We ran r2SCAN on the Frank–Shockley partial in InN in P63mc (Burgers vector 1/6⟨2-203⟩, line along ⟨11-20⟩, fault plane (0001), lowest core structure found, dipole array with cores 15 Å apart) (remark: not checked against measurements; the cell has little or no gap, so it may not be converged) and found that its shortest In-N bond (at the In core) is 2.10 Å, its longest In-N bond (at the In core) is 2.32 Å, its shortest In-In bond (at the In core) is 2.62 Å and its longest In-In bond (at the In core) is 2.78 Å.